Q: What does DFT (PBEsol) give for A15 wolfram (uniaxially strained by -1% along [111])?
A: The energy relative to the unstrained cell is 1.758 meV/atom and the uniaxial stress, positive in tension is -3.019 GPa.

Q: What does MACE-MPA-0 (machine-learned potential) give for tetragonal Co5Si3U [P4/mmm] ((001) in-plane biaxial strain of +1.5%)?
A: The energy relative to the unstrained cell is 2.775 meV/atom and the mean in-plane stress, positive in tension is 2.335 GPa.

Task: estimate the GAM result for rhombohedral ordered In0.4Ga0.6As0.4Sb0.6 [R3m] ((0001) in-plane biaxial strain of +1.6%).
Answer: energy relative to the unstrained cell 3.884 meV/atom and mean in-plane stress, positive in tension 1.309 GPa

Task: estimate the DFT-LDA result for cubic Ni7V [Fm-3m] ((001) in-plane biaxial strain of +1%) (remark: doubtful).
Answer: energy relative to the unstrained cell 1.759 meV/atom and mean in-plane stress, positive in tension 2.684 GPa

Task: estimate the r2SCAN meta-GGA result for rhombohedral CaO8Rb2Se2 [R-3m] ((0001) in-plane biaxial strain of -1.5%).
Answer: energy relative to the unstrained cell 2.621 meV/atom and mean in-plane stress, positive in tension -1.546 GPa

Q: What does MACE-MPA-0 (machine-learned potential) give for orthorhombic SeZr3 [Cmcm] (uniaxially strained by +3% along [010])?
A: The energy relative to the unstrained cell is 6.744 meV/atom and the uniaxial stress, positive in tension is 3.341 GPa.

Task: estimate the DFT-LDA result for tetragonal MgO3Zn2 [I-4m2] ((110) in-plane biaxial strain of +1%).
Answer: energy relative to the unstrained cell 0.708 meV/atom and mean in-plane stress, positive in tension 0.961 GPa

Q: What does vdW-DF-cx give for chalcopyrite-type CuN2P ((100) in-plane biaxial strain of -0.8%)?
A: The energy relative to the unstrained cell is 1.200 meV/atom and the mean in-plane stress, positive in tension is -2.454 GPa.

Q: What does DFT (PBEsol) give for Ba2SrI6 [P-62m] (-1.6% uniaxial strain along [11-20])?
A: The energy relative to the unstrained cell is 0.939 meV/atom and the uniaxial stress, positive in tension is -0.485 GPa.

Task: estimate the DFT (PBEsol) result for tetragonal Cr3Rh4 [I4/mmm] ((001) in-plane biaxial strain of +3%) (remark: doubtful).
Answer: energy relative to the unstrained cell 27.91 meV/atom

Q: What does HSE06 hybrid DFT give for orthorhombic Pb3SSeSnTe2 [Pmm2] ((001) in-plane biaxial strain of -0.8%) (remark: doubtful: the cell may not be fully relaxed)?
A: The energy relative to the unstrained cell is 1.286 meV/atom.

Q: What does DFT (PBEsol) give for HfFe4Zr [F-43m] (+1% uniaxial strain along [001])?
A: The energy relative to the unstrained cell is 0.670 meV/atom and the uniaxial stress, positive in tension is 1.634 GPa.

Task: estimate the PET-OMat-S+D3(BJ) (machine-learned potential) result for triclinic SiO2 (silicon(IV) oxide) [P1] (uniaxially strained by -1% along [100]).
Answer: energy relative to the unstrained cell 0.553 meV/atom and uniaxial stress, positive in tension -1.014 GPa

Task: estimate the PET-OMat-S (machine-learned potential) result for wurtzite magnesium telluride (+3.6% shear, axes [1-100] and [11-20]).
Answer: energy relative to the unstrained cell 1.544 meV/atom and shear stress 0.415 GPa

Q: What does SG4 give for beta-elemental tin [I4_1/amd] (under uniaxial strain of +2.4% in the [001] direction, other dimensions fixed) (remark: doubtful)?
A: The energy relative to the unstrained cell is 4.078 meV/atom.

Q: What does MACE-MPA-0 (machine-learned potential) give for TiFe4Ir [F-43m] (+2.4% uniaxial strain along [001], other dimensions held)?
A: The energy relative to the unstrained cell is 5.640 meV/atom and the uniaxial stress, positive in tension is 5.879 GPa.